Crystal, Space group, Method, Result
SnGa2CdAs4, "I-42m, no. 121", r²SCAN, lattice constant a 5.877 Å; lattice constant c 11.78 Å; density 5.469 g/cm³; mean distance to the nearest neighbour 2.516 Å
ordered Sr2TeBr0.5Cl1.5, "Cm, no. 8", optB88-vdW, volume 32.9 Å³ per atom